{"compound": "K4H3I", "space_group": "#221", "method": "PBEsol", "remark": "doubtful: the cell and its end members may not have kept one structure", "alloy formation enthalpy from the Fm-3m parent compounds KI and KH [meV/atom]": 136.4}
{"compound": "K4HI3", "space_group": "#221", "method": "LDA", "remark": "doubtful: the cell and its end members may not have kept one structure", "alloy formation enthalpy from the Fm-3m parent compounds KI and KH [meV/atom]": 79.19}